Relaxed structures from a DFT study of the reaction Mo(N(CH3)2)4* → Mo(CH3NCH2)(N(CH3)2)3* + H* on Si-terminated tetragonal MoSi2(112) precovered with 6.1 Cl per nm²

They can include metastable forms and reference structures, such as a clean host or a free molecule. Learned potentials proposed many of the starting structures, and made any amorphous part.

A slab (Cl10Mo32Si80), relaxed in rev-vdW-DF2 with the first 64 atoms held:
122
Lattice="12.8556 0 0 -0.0108 12.8556 0 0 0 30" pbc="T T F"
Si 0.033 0.033 6
Si 6.461 0.033 6
Si 3.244 3.247 6
Si 9.672 3.247 6
Si 0.028 6.461 6
Si 6.456 6.461 6
Si 3.239 9.675 6
Si 9.667 9.675 6
Si 4.03 0.817 6.673
Si 10.458 0.817 6.673
Si 0.814 4.031 6.673
Si 7.242 4.031 6.673
Si 4.025 7.245 6.673
Si 10.453 7.245 6.673
Si 0.808 10.459 6.673
Si 7.236 10.459 6.673
Mo 1.63 1.631 7.321
Mo 8.058 1.631 7.321
Mo 4.841 4.845 7.321
Mo 11.269 4.845 7.321
Mo 1.624 8.059 7.321
Mo 8.052 8.059 7.321
Mo 4.836 11.273 7.321
Mo 11.263 11.273 7.321
Si 5.657 2.445 7.968
Si 12.085 2.445 7.968
Si 2.44 5.659 7.968
Si 8.868 5.659 7.968
Si 5.652 8.873 7.968
Si 12.079 8.873 7.968
Si 2.435 12.087 7.968
Si 8.863 12.087 7.968
Si 0.015 0.015 8.641
Si 6.443 0.015 8.641
Si 3.226 3.229 8.641
Si 9.654 3.229 8.641
Si 0.01 6.443 8.641
Si 6.438 6.443 8.641
Si 3.221 9.657 8.641
Si 9.649 9.657 8.641
Mo 4.042 0.829 9.289
Mo 10.47 0.829 9.289
Mo 0.826 4.043 9.289
Mo 7.253 4.043 9.289
Mo 4.037 7.257 9.289
Mo 10.465 7.257 9.289
Mo 0.82 10.471 9.289
Mo 7.248 10.471 9.289
Si 1.642 1.643 9.937
Si 8.069 1.643 9.937
Si 4.853 4.857 9.937
Si 11.281 4.857 9.937
Si 1.636 8.071 9.937
Si 8.064 8.071 9.937
Si 4.847 11.285 9.937
Si 11.275 11.285 9.937
Si 5.639 2.427 10.609
Si 12.066 2.427 10.609
Si 2.422 5.641 10.609
Si 8.85 5.641 10.609
Si 5.633 8.855 10.609
Si 12.061 8.855 10.609
Si 2.417 12.069 10.609
Si 8.845 12.069 10.609
Mo 6.459 0.036 11.24
Mo 0.02 6.448 11.245
Mo 3.233 9.663 11.247
Mo 9.669 9.67 11.224
Mo 0.022 0.027 11.271
Mo 3.227 3.242 11.258
Mo 9.663 3.224 11.27
Mo 6.447 6.446 11.276
Si 0.793 4.034 11.839
Si 4.027 0.821 11.867
Si 10.461 0.79 11.867
Si 7.235 4.037 11.94
Si 4.027 7.235 11.856
Si 10.419 7.25 11.859
Si 0.804 10.463 11.982
Si 7.252 10.454 11.981
Si 8.076 1.572 12.602
Si 1.639 1.62 12.714
Si 11.269 4.857 12.721
Si 1.596 8.074 12.66
Si 11.254 11.226 12.707
Si 4.842 11.282 12.687
Si 4.825 4.807 12.754
Si 8.057 8.081 12.759
Mo 5.638 2.39 13.135
Mo 8.884 5.634 13.147
Mo 12.025 2.411 13.175
Mo 2.39 5.606 13.161
Mo 12.025 8.796 13.162
Mo 5.575 8.865 13.169
Mo 8.837 12.048 13.202
Mo 2.425 12.069 13.162
Si 12.789 0.042 13.813
Si 9.69 3.265 13.841
Si 0.074 6.413 13.801
Si 6.152 6.577 13.797
Si 9.667 9.594 13.8
Si 3.196 9.738 13.822
Si 6.454 12.843 13.813
Si 3.31 3.18 13.854
Si 0.917 3.774 14.298
Si 3.644 7.439 14.326
Si 10.63 6.955 14.435
Si 4.139 0.605 14.484
Si 10.39 0.748 14.517
Si 7.454 3.016 14.656
Si 1.221 11.35 15.135
Cl 7.494 5.956 15.353
Cl 0.001 9.57 15.436
Si 8.131 11.211 15.447
Cl 6.439 9.686 15.453
Cl 10.675 6.881 16.531
Cl 4.152 0.863 16.556
Cl 10.652 0.889 16.588
Cl 7.597 2.953 16.727
Cl 9.492 10.15 16.697
Cl 7.275 12.425 16.922
Cl 1.335 11.865 17.122
